Computed values

Task: estimate the r2SCAN+rVV10 result for a surface Ru atom (bonded to 9 Ru, and to N of the adsorbate; 0.1 Å above the adsorbate-free surface's top heavy atom; one of 3 alike) beside the adsorbed product of the step Ti(NMe2)3* → Ti(NMe2)2* + NMe2* (earlier: Ti(NMe2)4 dissociates at its bond to NMe2) on Ru(0001) (clean surface) (surface coverage 0.99 nm⁻²) (remark: the product may have lower forms).
Answer: shortest bond length Ru-Ru 2.62 Å, longest bond length Ru-Ru 2.75 Å and bond length Ru-N (to the adsorbate) 2.14 Å